DFT results

Compound; Case; Theory; Remark; Dissociation energy D_0 [eV]
loss of neutral TaCl4 from TaCl4(NiPr2)⁺ in the gas phase, leaving rearranged NiPr2⁺; -; ωB97M-V//ωB97X-D3(BJ); "not checked against measurements; the ion is at best metastable"; -0.45
the gas-phase dissociation SbMe2(OSiMe3)⁻ → SbMe2⁻ + OSiMe3; -; ωB97M-V//ωB97X-D3(BJ); "not checked against measurements; the ion is at best metastable"; 2.84
gas-phase dissociation YH(tBu)2⁺ (rearranged) → Y(tBu)2⁺ (rearranged) + H; -; ωB97M-V//ωB97X-D3(BJ); not checked against measurements; 1.50
gas-phase dissociation CoCp(CO)(thf)⁻ (in loosely held pieces) → Co(CO)(thf) + Cp⁻; thf: tetrahydrofuran; ωB97M-V//ωB97X-D3(BJ); "not checked against measurements; spin-contaminated"; 1.96
gas-phase dissociation NbCl5(SMe2)⁻ → NbCl5⁻ + Me2S; -; ωB97M-V//ωB97X-D3(BJ); not checked against measurements; 0.62
the gas-phase dissociation YEt2(OH)⁺ (rearranged) → YEt(OH)⁺ (rearranged) + C2H5; -; ωB97M-V//ωB97X-D3(BJ); not checked against measurements; 0.97
gas-phase dissociation AlMe2(NC4H8)⁺ → AlMe(NC4H8) + CH3⁺; ligand: pyrrolidino; ωB97M-V//ωB97X-D3(BJ); not checked against measurements; 6.02
gas-phase dissociation PtCl2(cod)⁻ → PtCl2⁻ + cod; cod: 1,5-cyclooctadiene; ωB97M-V//ωB97X-D3(BJ); "not checked against measurements; far from the other functionals"; 0.93
the gas-phase dissociation Te(NH2)(OtBu)⁻ → Te(NH2)⁻ + OtBu; -; ωB97M-V//ωB97X-D3(BJ); not checked against measurements; 1.45
gas-phase dissociation Co(CO)(NO)(NMe3)⁺ → Co(CO)(NO)⁺ + NMe3; -; ωB97M-V//ωB97X-D3(BJ); "not checked against measurements; spin-contaminated"; 2.13
gas-phase dissociation Ti(NHtBu)(OMe)3⁻ → Ti(OMe)3⁻ + NHtBu; -; ωB97M-V//ωB97X-D3(BJ); not checked against measurements; 3.65
gas-phase dissociation SeCl(NEt2)⁻ (in loosely held pieces) → SeCl⁻ + NEt2; -; ωB97M-V//ωB97X-D3(BJ); not checked against measurements; 1.63
the gas-phase dissociation MoO2(NH2)(iPr-amd)⁺ → MoO2(NH2)⁺ + iPr-amd; iPr-amd: N,N'-diisopropylacetamidinato; ωB97M-V//ωB97X-D3(BJ); not checked against measurements; 4.68
gas-phase dissociation TeCl(NHtBu)⁻ → Te(NHtBu) + Cl⁻; -; ωB97M-V//ωB97X-D3(BJ); not checked against measurements; 0.64
gas-phase dissociation S(NHMe)(NEtMe)⁺ → S(NHMe) + NEtMe⁺ (rearranged); -; ωB97M-V//ωB97X-D3(BJ); not checked against measurements; 0.06
gas-phase dissociation As(iPr)3⁺ → As(iPr)2⁺ + iPr; -; ωB97M-V//ωB97X-D3(BJ); not checked against measurements; 2.20